r2SCAN on r2SCAN+rVV10 geometries predicts that a surface Hf atom (bonded to 3 O and 4 F, and to C of the adsorbate; 2.2 Å below the adsorbate-free surface's top heavy atom) beside intact adsorbed AlMe3 on fluorinated monoclinic HfO2(-111) surface (18.3 F/nm²) (surface concentration Γ = 0.76 nm⁻²) (remark: the surface is metastable, as it has a lower form; partly dissociated, with a bond stretched by over 18%; at best metastable, as a reacted form is lower; a bond of the surface opens; less sure, as electrons probably drifted into a level that the hole pulls down) has a Bader charge of Hf with the core hole (hole charge included) of 2.72 e.
TASK on r2SCAN geometries predicts that cubic SiC (3C, F-43m) with 3.12% of the carbon atoms replaced by selenium (1.5×10²¹ cm⁻³) (neutral dopants arranged periodically, fixed undoped r2SCAN cell, without spin-orbit interaction) (remark: the same calculation in HSE06 missed its lab check; the mass is rough, as the band is strongly mixed) has a m*e,opt of 0.381 m₀ and a bare free-carrier plasmon energy of 3.31 eV.
HSE06 predicts that Sn(P) in zinc-blende GaP in F-43m (spin-polarized, total moment 1 μB at charge state 0 and 0 μB at charge state -1) (remark: such values missed their lab check) has a ΔE_rel at q = 0, initial geometry q = -1 of 0.20 eV, a Huang–Rhys factor S for relaxation in charge state 0 from the geometry of charge state -1 of 9.6, an effective vibrational quantum ħΩ at charge 0 along the generalized coordinate Q between charge states 0 and -1 of 20 meV, a ΔE_rel at q = -1, initial geometry q = 0 of 0.26 eV, a Huang–Rhys factor S for relaxation in charge state -1 from the geometry of charge state 0 of 11 and an effective vibrational quantum ħΩ at charge -1 along the generalized coordinate Q between charge states 0 and -1 of 24 meV.
r2SCAN+rVV10 gives a C atom (bonded to 3 H and Si; one of 3 alike) of intact adsorbed SiHMe3 on F-terminated amorphous Al2O3 (7.2 F nm⁻²) (surface concentration Γ = 0.90 nm⁻²) (remark: one small patch, and a learned potential made the glass; the surface is metastable, as it has a lower form) a d(C–H) of 1.09 Å, a d(C–Si) of 1.85 Å and a vertical distance above the highest heavy atom of the adsorbate-free surface of 0.8 Å.
PBEsol predicts that the band of the rock of GeH3 bonded to Ge (4 modes per cell) at the reacting site after the step Ge2H6(g) → GeH3* + GeH3* (at the two atoms of one dimer (bare Ge and bare Ge)) on otherwise H-covered Ge(001)-2×1 (2.6 nm² cell) (remark: the product may have lower forms) has a mean harmonic wavenumber weighted by IR intensity of 430 1/cm.
r2SCAN on HSE06 geometries predicts that Li on Zn's site next to W on In's site in InGaZnO4 in P2/m (Ga and Zn ordered in rows, charge 0, spin 1, on the In site with 6 O at a mean 2.19 Å, about C1 symmetry, nucleus: In with 6 O at 2.14 to 2.23 Å, 3.33 Å from the atom with the most spin, mean of 2 alike) (remark: sensitive to the k-mesh) has an e²Qq/h of ¹¹⁵In of 147 MHz and a spin density integrated over the atom's Voronoi cell of 0.020 electrons.
r2SCAN+rVV10 gives the reaction GaCl2* + H* → GaCl* + HCl(g) (elimination from an adsorbed fragment; the group's Cl leaves with the other site's H) at two bonded surface atoms (Ga-H and N-GaCl2) on otherwise adsorbate-free GaN(10-10) surface (lateral cell area of 1.32 nm²) (remark: the surface rearranged as it relaxed) a zero-point correction to ΔE_rxn, to the separated products of -0.06 eV.
r2SCAN-D4/SMD//B3LYP-D4 with no outer waters predicts that the aqueous conversion of [Zn(C6H6NO6)(H2O)2]⁻ (distorted octahedral, singlet, ligand bound by 1 amine N and 3 carboxyl O) to [Zn(C6H6NO6)(H2O)]⁻ (trigonal bipyramidal, singlet, ligand bound by 1 amine N and 3 carboxyl O) (balanced by liquid water; ligand, in any protonation state: nitrilotriacetate) (remark: not checked against measurements) has a standard Gibbs free energy change at 25 °C of -9.3 kJ/mol.
PBEsol on HSE06 geometries predicts that Sc(Hf)-Sr(Hf) in ordered Hf0.5Zr0.5O2 in Pc (polar orthorhombic phase, Hf and Zr in alternate (001) planes, charge 0, spin 1/2, about C1 symmetry, nucleus: Hf with 7 O at 2.02 to 2.24 Å, 2.1 Å from the atom with the most spin) (remark: a lower, rearranged state exists; the isotropic part lacks core polarization) has an A_iso(¹⁷⁷Hf) of -18.5 MHz and an axial part (A∥ − A_iso)/2 of the ¹⁷⁷Hf hyperfine tensor of -0.71 MHz.
HSE06 (partly with r2SCAN force constants) + T-matrix and Boltzmann transport predicts that C on O's site in monoclinic ZrO2 in P21/c (threefold O site, charge -2, no free-carrier scattering, 1e20 defects/cm³, averaged over directions) (remark: the same calculation in r2SCAN missed its lab check on dopants that give free carriers; the host's anharmonic force constants fit less well than usual) has a LTC at 300 K with the defect modelled solely by its mass difference ΔM of 10.6 W/(m·K).
RPBE gives a single Zn adatom at an A step (with a square microfacet) of Pd(111) (remark: the same calculation in r2SCAN+rVV10 missed its lab check on barriers; the slab's magnetism may be an artefact) an activation energy for adatom hopping on the upper terrace of 0.107 eV, a diffusion barrier for hopping along the lower step edge of 0.389 eV, a step-edge crossing barrier for a downward hop, referenced to the adatom at the upper edge of 0.274 eV, an ES barrier for descent by hopping, E_saddle(step) − E_saddle(terrace) of 0.196 eV, a step-down diffusion barrier via atomic exchange, relative to the upper-edge site of 0.356 eV and a ΔEES for the exchange mechanism, ETS(descent) − ETS(terrace) of 0.279 eV.
RPBE on r2SCAN geometries gives palladium diffusion via vacancies in MoSi2 in I4/mmm (replacing silicon, with a silicon-site vacancy as its partner) (remark: not checked against measurements; an upper bound; activation energies built on it missed their lab check) a migration barrier within the (001) plane of 0.87 eV, an upper bound on the 3D migration barrier of 2.38 eV and a highest saddle-point energy for solute jumps, relative to the most stable solute–vacancy pair of 0.28 eV.